First-principles data

At the r²SCAN level, one impact of a neutral 50 eV Ar atom on hydroxylated monoclinic HfO2 (-111) with terminal and bridging OH densities of 2.3 and 2.3 nm⁻² (incident along the normal, aimed at a point 0.1 Å from the highest Hf atom, on a line that passes 1.78 Å from O 0.7 Å below the top and 0.10 Å from Hf 1.7 Å below the top, slab at 0 K, at the moment of the greatest force on the projectile) (remark: not checked against measurements; the pseudopotentials make the closest collision's repulsion too high; one trajectory, not a mean) shows a PE vs. resting slab + distant projectile of 40.70 eV.

At the r²SCAN+rVV10 level, a rearranged form of amorphous SiO2 with OH, after adsorbing 0.7 HCl per nm² (1.45 nm² cell) (remark: a rebuilt layer, which a real surface needn't reach; one patch of a glass that a learned potential made) shows a shift of the vacuum level from the unmodified surface, relative to the potential deep in the slab of 0.35 eV.